First-principles data

α-titanium / DFT-PBEsol / DOS near E$_F$ (about ±0.4 eV): 1.293 states/eV per atom